Computed values

Crystal & Symmetry & Case & Theory & Remark & Result \\
\hline
amorphous multicomponent oxide with In, Ga and Zn cations in a mole ratio of 3:1:1 & - & In atom (bonded to 6 O; to 5 O without the defect; 2.94 Å from the defect) at interstitial H (charge +1; as a hydroxyl; nearest metals In at 2.5 Å, In at 2.8 Å, In at 2.9 Å, In at 3.1 Å and In at 3.1 Å) & LAK on r2SCAN geometries & such values missed their lab check, which had only other elements; a learned potential made the glass & indium-115 quadrupolar coupling C_Q -349 MHz \\
Ir(111) slab with a p(2×2) array of O adatoms in threefold fcc positions (¼ monolayer) & - & C atom (bonded to O and 2 C) of intact adsorbed hexafluoroacetylacetone (enol), surface coverage 0.98 nm⁻² & PBEsol ΔSCF on r2SCAN+rVV10 geometries & its lab check passed, but had no case like this; a bond of the surface opens & binding energy of the C 1s photoemission line (zero at the Fermi level, calibrated using one measured line) 285.47 eV \\
interstitial O2 in a-InGaZnO4 (cooling rate 270 K/ps) & - & at a void-edge site hosting molecular O2 (S = 1) at q = 0, neither O coordinated to a metal, E_F = E_C, O2 gas reference & DD-PBE0 & a learned potential made the glass; not checked against measurements, and a related check on crystals missed; without dispersion; one site in one model & E_f (q = 0) 0.14 eV; E_f (q = -1) -0.53 eV; E_f (q = -2) -1.16 eV \\
solid Sn(C10H21N2)(hmds) (C10H21N2 has SMILES CC(C)(C)N=CC[N-]C(C)(C)C) & - & ordered representation of a disordered molecular crystal, in space group P-1, primitive cell containing 2 formula units & rev-vdW-DF2 & - & mean Sn-N bond length 2.230 Å; shortest intermolecular hydrogen–hydrogen contact distance 2.11 Å; shortest intermolecular C···H distance 2.80 Å; shortest intermolecular carbon–carbon contact distance 3.57 Å; shortest intermolecular Sn···C distance 4.26 Å \\
LuAlB4 & Cmmm & r2SCAN structure, axes c < a < b & r2SCAN + Boltzmann transport with a constant relaxation time & this method missed its lab check on Hall coefficients for a constant mean free path; so anisotropic that a polycrystal's value can lie far from the mean & low-field ordinary Hall constant at 295 K for a field applied along the a direction (positive if hole-like) -0.982 ×10⁻¹⁰ m³/C; initial slope dρ_H/dB of the ordinary Hall resistivity for B ∥ b at 295 K (negative if electron-like) 2.72 ×10⁻¹⁰ m³/C; ordinary Hall resistivity per unit field ρ_H/B at 295 K for weak B along c (negative for electron-like conduction) -5.95 ×10⁻¹⁰ m³/C; ordinary Hall coefficient R_0 in the weak-field limit at 295 K, averaged over directions (negative for electron-like carriers) -1.40 ×10⁻¹⁰ m³/C \\
SiH2 on clean Mo(110) & - & molecular adsorption, coverage 0.89 nm⁻² & rev-vdW-DF2 & the same calculation in r2SCAN+rVV10 missed its lab check; at best metastable, as a reacted form is lower in r2SCAN+rVV10 & adsorbate binding energy E_b (more negative = stronger binding) -4.35 eV \\
AuIn2 & Fm-3m & r2SCAN structure & r2SCAN + Boltzmann transport with a constant mean free path & this method missed its lab check; the bands' parts of the mean Hall coefficient nearly cancel, so unequal scattering could change even its sign & effective carrier density derived from the magnitude of the averaged Hall coefficient at 295 K 10.4 ×10²² cm⁻³; Hall mobility at 295 K divided by the mean free path in nm 0.541 cm² V⁻¹ s⁻¹ \\
ZnO & - & defect pair of F on the O site and S on the O site, charge +1, atom: S with 4 Zn at 2.22 to 2.25 Å, part of the defect & r2SCAN & - & S Bader charge q (ground state) -0.97 e \\
4H-SiC & P63mc & vacancy of C, on the quasi-cubic site of C, net spin 1 μB at charge +1 and 0 μB at charge 0, in a metastable form at charge 0 & DD-r2SCAN & a lower electronic state was found; such values missed their lab check & emission FWHM at 0 K for electron capture in charge state +1 0.41 eV; photoluminescence linewidth at 0 K for recombination of a valence-band hole with the defect in charge state 0 0.45 eV \\
Ru & P63/mmc & Ta on Ru's site at the I2 stacking fault on (0001) & RPBE on r2SCAN geometries & not checked against measurements & E_seg at the site nearest the fault plane, negative for binding -0.263 eV \\
gas-phase dissociation MoCl4(NMe2)⁺ → MoCl3(NMe2)⁺ + Cl & - & - & ωB97M-V//ωB97X-D3(BJ) & not checked against measurements & dissociation energy at 0 K 1.28 eV \\
Si(110) with a single hydrogen atom chemisorbed on each first-layer silicon atom & - & etch step (*Si)(*SiH)2SiCl + H2O(g) → (*Si)(*SiH)SiCl(OH) + *SiH2 (H2O breaking the Si-Si chain bond), in-plane cell area of 1.25 nm² & rev-vdW-DF2//r2SCAN+rVV10 & r2SCAN+rVV10 missed its lab check on barriers & reaction barrier measured from the adsorbed initial state 2.33 eV; barrier height relative to the separated reactants 2.15 eV; back-reaction barrier 1.56 eV \\
wurtzite AlN alloyed with Mg and Zr at 16.7% and 16.7% of the cation sites, respectively & - & film orientation (0001), -1% biaxial strain, Al32Mg8Zr8N48 simulation cell, one quasi-random structure & r2SCAN+rVV10 & not checked against measurements & static dielectric constant in the c-plane, strain-clamped 9.37; ε_zz (static, z ∥ c) at constant strain 12.27 \\
GaAs & - & Si on the Ga site, BTE-RTA, T = 300 K, q = +1, n_def = 1e20 cm⁻³, carrier-phonon scattering not included & PBEsol (partly with r2SCAN force constants) + T-matrix and Boltzmann transport & the same calculation in r2SCAN missed its lab check on dopants that give free carriers; the defect's scattering is probably a little low & upper cutoff frequency for 50% of the cumulative phonon thermal conductivity 1.5 THz; phonon MFP at 50% thermal conductivity accumulation 250 nm \\
alpha-Al2O3 & R-3c & Al vacancy, global-minimum configuration found for each charge state & HSE06 & the supercell may bias an open shell's anisotropy; not checked against measurements & lowest principal value of the elastic dipole tensor for q = -1, E_F = E_VBM (positive = expansive) 5.2 eV; elastic dipole tensor, middle principal component, q = -1, E_F at VBM, positive if the defect expands the lattice 7.9 eV; maximum eigenvalue of the elastic dipole tensor P_ij for q = -1 and E_F = E_VBM (positive = expansive) 10.3 eV \\
single gas-phase pair of neutral Si and Ba atoms & - & pair energy minus the sum of the isolated-atom energies, lowest state found & scalar-relativistic r2SCAN & not checked against measurements & energy relative to the separated atoms at R = 2 Å 1.239 eV; energy relative to the separated atoms at R = 2.2 Å -0.510 eV; energy relative to the separated atoms at R = 2.4 Å -1.459 eV \\